DFT results

With r²SCAN, we obtain for Y2Pd8Si3As2 (space group #64) a K0 of 138 GPa.
With r²SCAN, we obtain for La4IrIn12 (space group #229) a density ρ of 8.05 g/cm^3, an energy above the lowest-energy combination of other phases of 1 meV atom⁻¹, an energy of cohesion of 3.64 eV per atom and a D(EF) of 0.31 per eV per atom.
With r²SCAN+rVV10, we obtain for Mg2ZnBeTe4 (space group #6) a total magnetic moment per atom of 0.00 μB/atom.
Calculations on Na3VO4 (space group #31) with r²SCAN yield a self-trapping energy of the electron polaron of 0.93 eV, a depth of the electron polaron state below the conduction band minimum of 1.98 eV and an energy gain from electron self-localization on a metal or metalloid atom of 0.93 eV.
Calculations on Mg5Cd7Sn12As24 (space group #5) with r²SCANh yield a total magnetic moment per atom of 0.00 μB/atom.
With r²SCAN, we obtain for Tl2TiNb12O33 (space group #65) a calculated bandgap energy of 2.36 eV.
With r²SCAN+rVV10, we obtain for InClF2 (space group P-1) a ΔHf of -2.33 eV per atom.
With r²SCAN+rVV10, we obtain for KSrRh3PtBi4 (space group #129) a ΔHf of -0.38 eV per atom.
With r²SCAN+rVV10, we obtain for a (100) slab of half-Heusler YPtSb a workfunction of 3.80 eV.
Calculations on a (001) slab of Pd2Cu12AgAu9 (space group #99) (slab: large) with the study of adsorption in BEEF-vdW (on RPBE's structures) yield a BEEF-vdW ensemble uncertainty in the O adsorption energy of 0.18 eV, a standard deviation σ_BEEF of the binding energy of adsorbed OOH of 0.31 eV and a BEEF-vdW ensemble uncertainty in the adsorption energy difference between O and OOH of 0.15 eV.
With rev-vdW-DF2, we obtain for PbBiCuO2S (space group #129) a density ρ of 8.52 g/cm^3 and an energy above the lowest-energy combination of other phases of 18 meV atom⁻¹.
With r²SCAN+U, we obtain for Ca4Fe14O25 (space group P321) a highest magnetic moment on any atom of 3.97 Bohr magnetons, a magnetisation μ0M of 0.47 T and an energy of the lowest non-ferromagnetic order relative to the ferromagnetic state of -162 meV per magnetic atom.
Calculations on Ca3Si2Te6 (space group P-31c) with r²SCAN yield a K0 of 23 GPa.
Calculations on NaBa31Ti7PN32 (space group P1) with r²SCANh yield a calculated bandgap energy of 1.67 eV.
Calculations on a (102) slab of CuZn2GaTe4 (space group #82) with r²SCAN yield a surface formation energy of 0.35 J/m2.
With r²SCAN+rVV10, with faces that a learned potential relaxed and DFT didn't, we obtain for Cs2Hf4Ti3C14Te6Se6 (space group #143) a formation energy of a 5 nm nanoparticle from MLIP-relaxed slabs (no DFT relaxation) of -0.580 eV per atom.
Calculations on a (102) slab of Zr2GeSi3 (space group #38) with the study of adsorption in HSE06+D4 (starting from r²SCAN's structures) (remark: on one of two sides that nearly tie) yield an adsorption energy of nitrogen from HSE06 with the D4 dispersion correction of -1.13 eV and a difference in adsorption energies ΔE_ads(H) − ΔE_ads(N) from D4-corrected HSE06 of 0.45 eV.
With r²SCANh, we obtain for Zn5Ti4Ta2O18 (space group #148) a calculated min. direct gap of 4.58 eV, a density ρ of 6.30 g/cm^3 and an energy above the lowest-energy combination of other phases of 30 meV atom⁻¹.
With r²SCAN, we obtain for HgSi6O12 (space group Cmc21) a r2SCAN electronic dielectric constant of 2.41.
Calculations on Ag11Hg6InGe6S24 (space group #1) with r²SCANh yield a calculated band gap with SOC of 1.40 eV, a density ρ of 5.50 g/cm^3 and an energy above the lowest-energy combination of other phases of 30 meV atom⁻¹.
Calculations on Li2P2Se6 (space group C2/m) with r²SCAN+rVV10 yield a total magnetic moment per atom of 0.00 μB/atom.
With HSE06 with spin-orbit coupling where it matters, at 300 K, we obtain for Ga2Ge2O7 (space group P2/m) an n-type DOS effective mass md* at the HSE06 level of 0.28 m₀.
Calculations on a (100) slab of Ag3Ge5P6 (space group #217) with r²SCAN yield a surface formation energy of 0.91 J/m2.
With derived from HSE06, and from the study of self-trapping (r²SCAN, with the carrier's self-interaction removed), with any spin-orbit correction, we obtain for Rb3Bi2(PO4)3 (space group #15) a calculated band gap (including any spin-orbit correction) minus the self-trapped electron level depth of 0.73 eV.
Calculations on TaSb3O8 (space group #7) with r²SCAN yield a total magnetic moment per atom of 0.00 μB/atom.
Calculations on (H3O)PbFe5(HSO4)6(SO4)6 (space group #1) with r²SCAN+U+rVV10 yield a modulus of elasticity in shear of 21 GPa and an E of 50 GPa.
With r²SCAN, we obtain for a dilute Rh solute in Ta3Si (space group P42/n) an E_sol(Rh) of -0.19 eV, an enthalpy of dissolution per Rh atom at saturation of 1.07 eV, a Rh-induced volume change per dopant atom of 3.2 Å³ and a binding energy between a vacancy and a solute Rh atom of 0.19 eV.
With r²SCAN, we obtain for Mn2Co3As (space group P-3m1) a total magnetic moment per atom of 1.67 μB/atom.
Calculations on Ti3V2Ge3 (space group #193) with r²SCAN yield a highest magnetic moment on any atom of 1.10 Bohr magnetons, a magnetisation μ0M of 0.00 T, a magnitude of the spin polarization at the Fermi level of 0.00 % and an energy of the lowest non-ferromagnetic order relative to the ferromagnetic state of -51 meV per magnetic atom.
Calculations on Ag2Te2Se (space group #166) with r²SCAN+rVV10 yield a ΔHf of -0.01 eV per atom.
Calculations on MoSi2 (space group #62) with r²SCAN, from the Fermi surface yield an average plasma frequency ωp of 1.48 eV.
With r²SCAN, we obtain for a neutral O vacancy in Ba2PbHfO6 (space group R-3) a vacancy-induced change in total magnetic moment of 0.00 Bohr magnetons.